DFT results

Calculations on an ordered monolayer of the sulfonic acid C18H38O3S (R-SO3H → RSO3* + ½ H2, R = octadecyl) on unmodified copper (100) (coverage 3.94 molecules nm⁻², 1 per surface cell) with rev-vdW-DF2 (remark: this kind of calculation missed its lab check) yield a monolayer thickness (from the uncoated surface's top atom to the molecules', not counting H) of 18.5 Å. Calculations on an ordered monolayer of the phosphonic acid C4H11O3P (R-PO(OH)2 → RPO3* + H2, R = butyl) on bare W(110) (4.04 molecules per nm², 2 per cell) with rev-vdW-DF2 (remark: this kind of calculation missed its lab check) yield a monolayer thickness (from the uncoated surface's top atom to the molecules', not counting H) of 7.2 Å. Calculations on an ordered monolayer of the sulfonic acid C8H18O3S (R-SO3H → RSO3* + H*, R = octyl, H* on a surface anion) on bare ($\bar{1}$11)-oriented monoclinic HfO$_{2}$ surface (coverage 2.29 molecules nm⁻², 1 per surface cell) with rev-vdW-DF2 (remark: this kind of calculation missed its lab check) yield a monolayer thickness (from the uncoated surface's top atom to the molecules', not counting H) of 6.0 Å. Calculations on an ordered monolayer of the carboxylic acid C5H10O2 (R-COOH → RCOO* + ½ H2, R = butyl) on unmodified ruthenium (0001) (coverage 4.54 molecules nm⁻², 2 per surface cell) with rev-vdW-DF2 (remark: this kind of calculation missed its lab check) yield a monolayer thickness (from the uncoated surface's top atom to the molecules', not counting H) of 6.3 Å. With rev-vdW-DF2, we obtain for an ordered monolayer of the carboxylic acid C9H18O2 (R-COOH → RCOO* + H*, R = octyl, H* on a surface anion) on bare α-Al$_{2}$O$_{3}$(0001) slab (coverage 5.11 molecules nm⁻², 1 per surface cell) (remark: this kind of calculation missed its lab check) a monolayer thickness (from the uncoated surface's top atom to the molecules', not counting H) of 11.8 Å.